Computed values

PBEsol+DMFT gives PdMn3B2 in Fmm2 a maximum long-time d-shell magnetic moment in the paramagnetic phase of 2.827 μ_B and a maximum instantaneous local moment of a d shell of 3.190 μ_B.